r2SCAN run on orthorhombic MgZn3S3Te in Amm2, orthorhombic finished: volume = 22.5 A^3/atom